[PBEsol] scandium palladium sulfide ScPd₅S [P4/mmm, #123], neutral Sc antisite on the Pd site (12-fold site), supercell of 28 atoms: density of states within about 0.4 eV of the Fermi level = 0.433 states/eV per atom
[r2SCAN] Pt₅AgZn₆ intermetallic [Cmmm, #65], neutral missing Pt atom (site 2 of 3), supercell of 36 atoms: density of states within about 0.4 eV of the Fermi level = 0.227 states/eV per atom
[PBEsol] SrLaNi₁₀ intermetallic [Pmmm, #47], Al-for-Ni substitution (site 3 of 5), substituted fraction x = 1/20: density of states within about 0.4 eV of the Fermi level = 1.205 states/eV per atom, spin polarisation near the Fermi level = -24.60 %, net spin moment of the cell = 4.587 μB, largest spin moment on one atom = 0.359 μB
[PBEsol] AsSc₂Se [R-3m, #166]: density of states within about 0.4 eV of the Fermi level = 0.403 states/eV per atom
[PBEsol] CrRhNi2 [P4/mmm], Fe substituting for Cr, 1 in 8: density of states within about 0.4 eV of the Fermi level = 1.238 states/eV per atom, spin polarisation near the Fermi level = 37.53 %, net spin moment of the cell = 14.28 μB, largest spin moment on one atom = 2.975 μB
[rev-vdW-DF2] PtSSe₃Sn [P3m1, #156], neutral H interstitial defect, supercell of 24 atoms: density of states within about 0.4 eV of the Fermi level = 0.272 states/eV per atom
[TASK] BaAgIn6 [P4/mmm], neutral Ba vacancy, 32-atom cell: density of states within about 0.4 eV of the Fermi level = 0.307 states/eV per atom
[HSE06] SrAu₆Ga₄ intermetallic [P-6m2, #187]: density of states within about 0.4 eV of the Fermi level = 0.289 states/eV per atom
[r2SCAN] VCr₅ intermetallic [Cmmm, #65], neutral missing Cr atom (next to 8 Cr), supercell of 24 atoms: density of states within about 0.4 eV of the Fermi level = 0.715 states/eV per atom
[HSE06] Ba2AgZn3In4 [C222], Ga substituting for In (site 2 of 3), 1 in 12: density of states within about 0.4 eV of the Fermi level = 0.459 states/eV per atom
[r²SCAN+SOC] nickel indium phosphide Ni₅InP [P4/mmm, #123] (remark: doubtful: the average over energy may be far from the value at the Fermi level itself, and can even change the other way): density of states within about 0.4 eV of the Fermi level = 0.388 states/eV per atom
[TM] CGeHfZr [P-6m2, #187], neutral missing Ge atom (next to 6 Zr), supercell of 32 atoms: density of states within about 0.4 eV of the Fermi level = 0.417 states/eV per atom
[r²SCAN+rVV10] Mo3Cr13 [Amm2], V substituting for Cr (site 3 of 7), 1 in 26: density of states within about 0.4 eV of the Fermi level = 0.685 states/eV per atom
[HSE06] magnesium rhodium germanide Mg₃Rh₃Ge [R-3m, #166]: density of states within about 0.4 eV of the Fermi level = 0.149 states/eV per atom
[N12] NbFeCo₄ intermetallic [F-43m, #216], neutral Fe antisite on the Nb site, supercell of 24 atoms: density of states within about 0.4 eV of the Fermi level = 1.367 states/eV per atom, spin polarisation near the Fermi level = -53.09 %, net spin moment of the cell = 31.3 μB, largest spin moment on one atom = 2.684 μB
[HSE06] As₂In₃P [P-3m1, #164], neutral missing P atom, supercell of 24 atoms: density of states within about 0.4 eV of the Fermi level = 0.301 states/eV per atom
[HSE06] palladium silver boride Pd₆Ag₂B [Fm-3m, #225], neutral missing Ag atom, supercell of 36 atoms (remark: doubtful): density of states within about 0.4 eV of the Fermi level = 0.270 states/eV per atom
[mBEEF] BaMnAl₃ intermetallic [Pm-3m, #221], Ca-for-Ba substitution, substituted fraction x = 1/8: density of states within about 0.4 eV of the Fermi level = 0.355 states/eV per atom
[r2SCAN] TiCu2Al [Fm-3m], Ag substituting for Cu, 1 in 16: density of states within about 0.4 eV of the Fermi level = 0.411 states/eV per atom
[HSE06] tantalum titanium carbide Ta₄TiC₅ [R-3m, #166], vanadium-for-Ta substitution (site 2 of 2), substituted fraction x = 1/16: density of states within about 0.4 eV of the Fermi level = 0.260 states/eV per atom
[PBEsol] Pd₃Ni₃Sn₂ intermetallic [Pmmm, #47], neutral Ni antisite on the Pd site (next to 4 Ni, 4 Pd and 4 Sn), supercell of 32 atoms: density of states within about 0.4 eV of the Fermi level = 0.753 states/eV per atom
[PBEsol] Sc₂SiTe [R-3m, #166]: density of states within about 0.4 eV of the Fermi level = 0.278 states/eV per atom
[r²SCAN+SOC] delta′-NTi₂, Se-for-N substitution, substituted fraction x = 1/10: density of states within about 0.4 eV of the Fermi level = 0.513 states/eV per atom
[HSE06] V₅Cr intermetallic [Cmmm, #65], Mn-for-vanadium substitution (site 2 of 3), 10% Mn doping: density of states within about 0.4 eV of the Fermi level = 0.720 states/eV per atom
[r2SCAN] Sr6ZnIn [C2/m] (remark: doubtful: the average over energy may be far from the value at the Fermi level itself, and can even change the other way): density of states within about 0.4 eV of the Fermi level = 0.872 states/eV per atom
[r2SCAN] Y2Ir3PtSi4 [P-4m2], neutral Y vacancy, 30-atom cell: density of states within about 0.4 eV of the Fermi level = 0.458 states/eV per atom
[LDA] Sc₂Hf₂Ir₃ intermetallic [R-3m, #166], Ag-for-Ir substitution (11-fold site), substituted fraction x = 1/21: density of states within about 0.4 eV of the Fermi level = 0.449 states/eV per atom
[PBEsol] HfSc2PdCu2Zn3 [Amm2]: density of states within about 0.4 eV of the Fermi level = 0.743 states/eV per atom, energy of mixing from Hf3PdCu2Zn3 and Sc3PdCu2Zn3 in the P-62m structure = 3.375 meV/atom
[PBEsol] uranium cobalt silicide UCo₅Si₃ [P4/mmm, #123], Ru-for-Co substitution (14-fold site), 5% Ru doping (remark: doubtful): density of states within about 0.4 eV of the Fermi level = 1.472 states/eV per atom, spin polarisation near the Fermi level = 24.74 %, net spin moment of the cell = 13.35 μB, largest spin moment on one atom = 1.357 μB
[HSE06] ordered CaIrGa₀.₅Al₀.₅ [C2/c, #15]: density of states within about 0.4 eV of the Fermi level = 0.352 states/eV per atom
[r²SCAN+rVV10+SOC] palladium gold telluride Pd₃AuTe₈ [C2/m, #12], neutral missing Pd atom (site 2 of 2), supercell of 36 atoms: density of states within about 0.4 eV of the Fermi level = 0.495 states/eV per atom
[HSE06] hafnium niobium titanium carbide Hf₄Nb₂TiC₇ [Imm2, #44], Ta-for-Nb substitution (site 1 of 2), substituted fraction x = 1/4: density of states within about 0.4 eV of the Fermi level = 0.189 states/eV per atom